Calculations on an O atom (bonded to 2 In and 2 Zn; 2.35 Å from the defect) at interstitial H (charge -1; as a hydroxyl; nearest metals Zn at 2.5 Å, In at 2.5 Å, Zn at 2.6 Å, In at 2.7 Å and Zn at 2.7 Å) in amorphous InZnO_x (In/Zn = 1/3) with HSE06 on r2SCAN geometries (remark: such values missed their lab check; a learned potential made the glass; it may ionize in a larger cell; metals trap two of the electrons, and in HSE06 such forms are almost never as stable as charge +1; the sign means little, as η is near 1) yield a C_Q (e²qQ/h) of ¹⁷O of -2.35 MHz.
Calculations on Ti on Zr's site in amorphous Ru50Zr50 (mean over sites) with PBEsol on r2SCAN geometries (remark: not checked against measurements; a learned potential made the glass; only 1 site gave a value; sites were chosen for an easy hop of the host's atom) yield an Eb(solute–V_Zr), neighbouring pair, positive for attraction of -0.16 eV and an activation barrier for a jump into an adjacent vacant Zr site of 0.34 eV.
Calculations on a single Si adatom on bare GaAs(110) with DFT (PBEsol) (remark: not checked against measurements; the adatom is metastable, as it's lower once it enters or rearranges the surface) yield an atomic adsorption energy with respect to the isolated atom (negative means binding) of -3.194 eV.
Calculations on the gas-phase protolysis ScCp2Cl + N2H4 → Sc(NH2NH)CpCl + CpH with transition-state theory with Eckart tunneling on r2SCAN-D4//ωB97X-D3(BJ) (remark: the same calculation in ωB97M-V missed its lab check on rates) yield a log10 of the high-pressure-limit rate constant (cm³ molecule⁻¹ s⁻¹) at 100 °C of -19.1, a log10 of the high-pressure-limit rate constant (cm³ molecule⁻¹ s⁻¹) at 200 °C of -18.3, a log10 of the high-pressure-limit rate constant (cm³ molecule⁻¹ s⁻¹) at 300 °C of -17.7 and a log10 of the high-pressure-limit rate constant (cm³ molecule⁻¹ s⁻¹) at 400 °C of -17.2.
With rev-vdW-DF2, we obtain for Pd/β-Mo2N(001) (single adatom, clean surface) (remark: the same calculation in r2SCAN+rVV10 missed its lab check on barriers) a hopping diffusion barrier E_hop along the lowest-barrier direction of 1.315 eV and a hopping diffusion barrier along the second easiest direction of 1.334 eV.
With rev-vdW-DF2, we obtain for SiH2Cl2(a) → SiHCl2(a) + H(a) on Si-terminated Mo3Si(110) predosed to a coverage of 17.0 O atoms/nm² (slab cell with a surface area of 1.35 nm²) (remark: this method missed its lab check on clean surfaces' barriers; the layer has a lower arrangement that the search missed; the barrier may be too high, as the path starts above the reactants' lowest state; the surface itself rearranges; counts from the reactant's rearranged layer; the top may be too high, as its layer is in a higher form than the reactant's; the search may have missed a lower arrangement of the layer; may include a further rebuilding of the surface; it binds differently on the clean surface) a coverage-induced shift of the transition-state energy from its clean-surface value, both relative to the gas phase of 7.23 eV.
Calculations on a Fe monomer at a close-packed step on Ni(100) with RPBE yield a closest Ni contact distance at the base of the step of 2.35 angstrom, a Bader charge at the foot of the step of 0.37 e and an absolute Hirshfeld spin moment at the foot of the step of 3.26 μ_B.
With rev-vdW-DF2, we obtain for the band of the symmetric W-C stretch of C bonded to O and W (one mode per cell) at the reacting site before the step W(CO)5* → W(CO)4* + CO* (earlier: W(CO)6 dissociates at its bond to CO) on bare ruthenium (0001) substrate (1.0 nm² per periodic cell) a bond length averaged over the stretching bonds of 2.037 angstrom.